[PBE0-D3(BJ)/SMD//B3LYP-D4] aqueous-phase attack of the OH⁻ ion that cleaves the Si–N bond of Si(NHSiH3)2(NH2)-NHSiH3 (a cluster representing silicon nitride), 3 added explicit waters, c(etchant) = 1 mol/L, along the associative path (remark: this method missed its lab check; in ωB97M-V/SMD it lies below a neighboring minimum, so is no barrier from that side): Gibbs energy of the third transition state relative to the separated reactants (Si-N breaks, 25 °C) = 56.0 kJ/mol
[r2SCAN-D4/SMD//B3LYP-D4] Ge–Cl bond cleavage in Ge(OH)3-Cl by HF in aqueous solution, 3 added explicit waters, c(etchant) = 1 mol/L, along the associative path (remark: this method missed its lab check; in ωB97M-V/SMD it lies below a neighboring minimum, so is no barrier from that side): Gibbs energy of the third transition state relative to the separated reactants (Ge-Cl breaks and H transfer, 25 °C) = 6.9 kJ/mol